{"formula": "alpha-quartz SiO2", "sg": "P3221", "case": "Al_Si-Li_i pair, charge -1, spin 1/2, about C1 symmetry, nucleus: O with 2 Si at 1.66 to 1.73 Å and 1 Li at 1.83 Å, 1.73 Å from the atom with the most spin", "xc": "PBEsol on HSE06 geometries", "remark": "this charge is never the stable one", "¹⁷O Fermi contact term [MHz]": -147, "anisotropic part b of the ¹⁷O hyperfine interaction (A∥ = a_iso + 2b) [MHz]": -27.4, "atomic spin population (Voronoi partitioning) [electrons]": 0.169}
{"formula": "β-Ga2O3", "sg": "C2/m", "case": "Hg on Ga's site, charge 0, spin 1/2, on the Ga site with 6 O at a mean 2.00 Å, about C1 symmetry, nucleus: O with 2 Ga at 1.84 to 1.95 Å and 1 Hg at 2.14 Å, 2.14 Å from the atom with the most spin", "xc": "PBEsol on HSE06 geometries", "¹⁷O Fermi contact term [MHz]": -28.2, "anisotropic part b of the ¹⁷O hyperfine interaction (A∥ = a_iso + 2b) [MHz]": -30.8, "¹⁷O NQCC [MHz]": 6.33, "atomic spin population (Voronoi partitioning) [electrons]": 0.193}
{"formula": "theta-Al2O3", "case": "Ga_Al-V_O pair, charge -1, spin 1/2, on the Al site with 4 O at a mean 1.77 Å and the O site with 3 Al at a mean 1.79 Å, about C1 symmetry, nucleus: O with 3 Al at 1.75 to 1.86 Å, 3.37 Å from the atom with the most spin", "xc": "DD-PBE0 on HSE06 geometries", "¹⁷O Fermi contact term [MHz]": -34.2, "anisotropic part b of the ¹⁷O hyperfine interaction (A∥ = a_iso + 2b) [MHz]": -2.40, "¹⁷O NQCC [MHz]": 4.10, "atomic spin population (Voronoi partitioning) [electrons]": 0.023}
{"formula": "hexagonal La2O3", "sg": "P-3m1", "case": "point defect C_O, charge 0, spin 1, on the O site with 6 La at a mean 2.73 Å, about C2h symmetry, nucleus: O with 4 La at 2.36 to 2.43 Å, 4.6 Å from the atom with the most spin, mean of 4 alike", "xc": "DD-PBE0 on HSE06 geometries", "¹⁷O Fermi contact term [MHz]": -0.45, "anisotropic part b of the ¹⁷O hyperfine interaction (A∥ = a_iso + 2b) [MHz]": -0.24, "¹⁷O NQCC [MHz]": -0.48, "atomic spin population (Voronoi partitioning) [electrons]": 0.003}
{"formula": "HfZrO4", "sg": "Pc", "case": "Al on Zr's site next to interstitial H, polar orthorhombic phase, Hf and Zr in alternate (001) planes, charge -1, spin 1/2, about C1 symmetry, nucleus: O with 2 Zr at 2.11 to 2.30 Å and 2 Hf at 2.13 to 2.17 Å, 2.3 Å from the atom with the most spin", "xc": "r2SCAN on HSE06 geometries", "remark": "this charge is never the stable one; in a test radical the isotropic part was over 25% off the all-electron value", "¹⁷O Fermi contact term [MHz]": -12.3, "anisotropic part b of the ¹⁷O hyperfine interaction (A∥ = a_iso + 2b) [MHz]": -6.30}
{"formula": "monoclinic ZrO2", "sg": "P21/c", "case": "Sc on Zr's site next to Ta on Zr's site, charge -1, spin 1/2, about C1 symmetry, nucleus: O with 1 Zr at 2.02 Å, 1 Ta at 2.03 Å and 1 Sc at 2.17 Å, 2.03 Å from the atom with the most spin", "xc": "PBEsol on HSE06 geometries", "¹⁷O Fermi contact term [MHz]": 4.54, "anisotropic part b of the ¹⁷O hyperfine interaction (A∥ = a_iso + 2b) [MHz]": -1.90, "¹⁷O NQCC [MHz]": -1.23, "atomic spin population (Voronoi partitioning) [electrons]": 0.029}
{"formula": "monoclinic HfO2", "sg": "P21/c", "case": "Al_Hf-Cu_i pair, charge +3, spin 1/2, about C1 symmetry, nucleus: O with 3 Hf at 2.14 to 2.20 Å, with the most spin", "xc": "r2SCAN on HSE06 geometries", "remark": "in a test radical the isotropic part was over 25% off the all-electron value", "¹⁷O Fermi contact term [MHz]": -86.3, "anisotropic part b of the ¹⁷O hyperfine interaction (A∥ = a_iso + 2b) [MHz]": -105}
{"formula": "hafnon (HfSiO4)", "case": "Si_Hf-Si_Hf pair, charge +2, spin 1, about C1 symmetry, nucleus: O with 1 Si at 1.70 Å and 1 Hf at 2.36 Å, with the most spin", "xc": "PBEsol on HSE06 geometries", "¹⁷O Fermi contact term [MHz]": -9.67, "anisotropic part b of the ¹⁷O hyperfine interaction (A∥ = a_iso + 2b) [MHz]": -45.4, "¹⁷O NQCC [MHz]": -9.40, "atomic spin population (Voronoi partitioning) [electrons]": 0.661}
{"formula": "ZnO", "case": "Ag_Zn-Mg_Zn pair, charge +1, spin 1, about C1 symmetry, nucleus: O with 1 Mg at 1.93 Å, 2 Zn at 1.98 to 2.00 Å and 1 Ag at 2.09 Å, 2.09 Å from the atom with the most spin", "xc": "DD-PBE0 on HSE06 geometries", "¹⁷O Fermi contact term [MHz]": -9.04, "anisotropic part b of the ¹⁷O hyperfine interaction (A∥ = a_iso + 2b) [MHz]": -11.7, "atomic spin population (Voronoi partitioning) [electrons]": 0.174}
{"formula": "MgO", "case": "Sc_Mg-Sc_Mg pair, charge +1, spin 1/2, about D2h symmetry, nucleus: O with 6 Mg at 2.09 to 2.10 Å, 4.71 Å from the atom with the most spin, mean of 2 alike", "xc": "DD-PBE0 on HSE06 geometries", "¹⁷O Fermi contact term [MHz]": -1.93, "anisotropic part b of the ¹⁷O hyperfine interaction (A∥ = a_iso + 2b) [MHz]": -0.27, "¹⁷O NQCC [MHz]": 0.31, "atomic spin population (Voronoi partitioning) [electrons]": 0.002}
{"formula": "rutile GeO2", "case": "point defect Cu_Ge, charge 0, spin 3/2, about Cs symmetry, nucleus: O with 2 Ge at 1.84 to 1.86 Å and 1 Cu at 1.90 Å, 1.9 Å from the atom with the most spin", "xc": "PBEsol on HSE06 geometries", "remark": "not a gapped ground state in this method", "¹⁷O Fermi contact term [MHz]": -18.3, "anisotropic part b of the ¹⁷O hyperfine interaction (A∥ = a_iso + 2b) [MHz]": -6.69, "¹⁷O NQCC [MHz]": 7.27, "atomic spin population (Voronoi partitioning) [electrons]": 0.167}
{"formula": "ZrSiO4", "sg": "I41/amd", "case": "F_O-N_O pair, charge -1, spin 1/2, about Cs symmetry, nucleus: O with 1 Si at 1.63 Å and 2 Zr at 2.18 to 2.32 Å, 2.32 Å from the atom with the most spin", "xc": "DD-PBE0 on HSE06 geometries", "remark": "this charge is never the stable one", "¹⁷O Fermi contact term [MHz]": 1.46, "anisotropic part b of the ¹⁷O hyperfine interaction (A∥ = a_iso + 2b) [MHz]": -0.78, "¹⁷O NQCC [MHz]": -3.34, "atomic spin population (Voronoi partitioning) [electrons]": 0.011}